Co1 Ni4 Pd1 [F-43m, No. 216]
functional: vdW-DF-cx
DOS within ~0.2 eV of E_F: 1.642 states/eV per atom
degree of spin polarisation around E_F: -71.44 %
maximum spin magnetic moment on a single atom: 1.966 Bohr magnetons